First-principles data

Task: estimate the r2SCAN+rVV10 result for the band of the bend of OH bonded to two Hf (the highest in wavenumber of 3 such; one mode per cell) at the reacting site after the step O-H* + Si2Cl6 → O-Si(SiCl3)Cl2* + HCl (SiCl3 = trichlorosilyl) on hydroxylated monoclinic HfO2(-111), with 2.3 terminal OH and 2.3 bridging OH per nm² (1.3 nm² cell) (remark: such values missed their lab check in r2SCAN+rVV10; the product may have lower forms).
Answer: ν̃_harm 1039 1/cm and harmonic frequency of the deuterated isotopologue (D replacing H) 758 1/cm

Task: estimate the r2SCAN+rVV10 result for the band of the Si-O stretch of O bonded to Hf and Si (mixed with the Hf-O stretch of O bonded to Hf and Si; one mode per cell) at the reacting site after the step O-HfBr3* + H2O → O-HfBr2(OH)* + HBr (earlier: HfBr4 binds at O-H and loses Br as HBr) on OH-terminated α-cristobalite SiO2(101) with 4.9 single Si-OH groups per nm² (1.6 nm² cell) (remark: such values missed their lab check in r2SCAN+rVV10; the product may have lower forms).
Answer: ν̃_harm 1044 1/cm and harmonic frequency of the deuterated isotopologue (D replacing H) 1042 1/cm

Task: estimate the DFT-r2SCAN result for Ga on Ge's site next to interstitial F in diamond-cubic Ge (Fd-3m) (at the measured lattice, charge 0, C1 but nearly Cs symmetry, local vibrational mode: the highest of 2, mainly a stretch of Ge-F).
Answer: ν_harm 554 1/cm and harmonic mode frequency ω (64-site supercell, Brillouin zone sampled at one point) 546 1/cm

Task: estimate the DFT-PBEsol result for the band of the Mo-O stretch of O bonded to Mo and three Ti (mixed with the symmetric Ti-O stretch of O bonded to Mo and three Ti; one mode per cell) at the reacting site after the step O-H* + MoO2Cl2 → O-MoO2Cl* + HCl on O-capped TiN(111), 1 ML O at next-layer N sites, H on one O in three (0.9 nm² cell) (remark: such values missed their lab check in r2SCAN+rVV10; an idealized termination; the product may have lower forms).
Answer: ν̃_harm 613 1/cm

Task: estimate the DFT-PBEsol result for the band of the antisymmetric N-C stretch of CH3 bonded to N (mixed with the rock of CH3 bonded to N; the lower in wavenumber of 2 such; one mode per cell) at the reacting site after the step SiMe3(NMe2) → SiMe3* + NMe2* on clean (110) surface of tungsten (1.1 nm² cell) (remark: such values missed their lab check in r2SCAN+rVV10; the product may have lower forms).
Answer: ν̃_harm 988 1/cm

Q: What does rev-vdW-DF2 give for the band of the O-H stretch of hydrogen-bonded OH bonded to In and Zn (one mode per cell) at the reacting site before the step O-H* + AlMe3 → O-AlMe2* + CH4 on a-InGaZnO4 surface at a coverage of 6.9 OH/nm² (1.2 nm² cell) (remark: such values missed their lab check in r2SCAN+rVV10; one small patch, and a learned potential made the glass)?
A: The ν̃_harm is 3482 1/cm.

Q: What does r2SCAN+rVV10 give for the band of the Si-N stretch of NH2 bonded to Si (2 modes per cell) at the reacting site before the step N-H* + Hf(NEtMe)4 → N-Hf(NEtMe)3* + HNEtMe on Si(100)-(2×1), with one NH2 and one H on each dimer, and every NH2 on the same side of the row (1.2 nm² cell)?
A: The intensity-weighted band centre (harmonic) is 811 1/cm and the harmonic frequency of the deuterated isotopologue (D replacing H) is 768 1/cm.

Task: estimate the DFT-r2SCAN result for B on Ga's site next to Li on Ga's site in wurtzite GaN (P63mc) (charge -2, C1 symmetry, local vibrational mode: the 2nd highest of 8 found about its light atoms) (remark: further local modes may be missing; may lie within the host's longitudinal optical band).
Answer: ν_harm 771 1/cm, harmonic vibrational frequency with the defect's ¹¹B replaced by ¹⁰B 781 1/cm and harmonic vibrational frequency with one ¹⁴N atom 1.55 Å from the defect's B replaced by ¹⁵N 765 1/cm

Q: What does r2SCAN+rVV10 give for the band of the up-and-down vibration of H bonded to three Mo (mixed with the in-plane vibration of H bonded to three Mo; one mode per cell) at the reacting site after the step Et* → CH2=CH2* + H* (earlier: Et is adsorbed alone) on clean (110) surface of molybdenum (1.1 nm² cell) (remark: such values missed their lab check in r2SCAN+rVV10; the product may have lower forms)?
A: The ν̃_harm is 1188 1/cm and the harmonic frequency of the deuterated isotopologue (D replacing H) is 840 1/cm.

Task: estimate the r2SCAN+rVV10 result for the band of the rock of CH3 bonded to Pt (6 modes per cell) at the reacting site after the step Pt(MeCp)Me3 → C9H15Pt* + H* (Pt(MeCp)Me3 dissociates at a C-H bond of the ring's methyl) on (2×2)-O/Ru(0001), 0.25 ML in hcp hollow sites (1.0 nm² cell) (remark: such values missed their lab check in r2SCAN+rVV10; the product may have lower forms).
Answer: intensity-weighted band centre (harmonic) 873 1/cm and harmonic frequency of the deuterated isotopologue (D replacing H) 657 1/cm

Task: estimate the DFT-r2SCAN result for a Si_Zn-v_Zn pair in zinc(II) oxide (charge 0, C1 symmetry, local vibrational mode: the 3rd highest of 5 found about its light atoms) (remark: its lab check passed, but had no case like this; further local modes may be missing).
Answer: ν_harm 806 1/cm and harmonic frequency with the defect's ²⁸Si replaced by ³⁰Si 794 1/cm

Task: estimate the DFT-PBEsol result for the band of the Si-N stretch of NH2 bonded to Si (mixed with the motion of the slab's own bonds; 6 modes per cell) at the reacting site before the step N-H* + HfBr4 → N-HfBr3* + HBr on β-Si3N4(0001) with 6.0 NH2 and 6.0 NH per nm² (1.5 nm² cell) (remark: such values missed their lab check in r2SCAN+rVV10).
Answer: intensity-weighted band centre (harmonic) 823 1/cm

Task: estimate the DFT-r2SCAN result for a P_In-H_i pair in indium(III) phosphide (charge +1, C3v symmetry, local vibrational mode: the 9th highest of 9 found about its light atoms, 2-fold degenerate, in a phonon gap) (remark: its lab check passed, but had no case like this; further local modes may be missing).
Answer: ν_harm 188 1/cm

Task: estimate the rev-vdW-DF2 result for the band of the O-H stretch of hydrogen-bonded OH bonded to three Mg (3 modes per cell) at the reacting site after the step O-H* + HfCl4 → O-HfCl3* + HCl on hydroxylated MgO(111), with 13.1 bridging OH per nm² (0.9 nm² cell) (remark: such values missed their lab check in r2SCAN+rVV10; the product may have lower forms).
Answer: intensity-weighted band centre (harmonic) 3580 1/cm

Task: estimate the rev-vdW-DF2 result for the band of the up-and-down vibration of H bonded to three Rh (one mode per cell) at the reacting site before the step Cl* + H* → HCl (earlier: HCl dissociates at a bond to H) on clean (111) surface of rhodium (1.0 nm² cell) (remark: such values missed their lab check in r2SCAN+rVV10).
Answer: ν̃_harm 1116 1/cm

Task: estimate the rev-vdW-DF2 result for the band of the bend of OH bonded to two Al (mixed with the bend of OH bonded to two Al and Ru; the lower in wavenumber of 2 such; one mode per cell) at the reacting site after the step O-H* + RuCp2 → O-Ru(C5H5)* + CpH on hydroxylated α-Al2O3(0001), with 15.3 bridging OH per nm² (1.4 nm² cell) (remark: such values missed their lab check in r2SCAN+rVV10; the product may have lower forms; less sure, as it couples to atoms that were held).
Answer: ν̃_harm 597 1/cm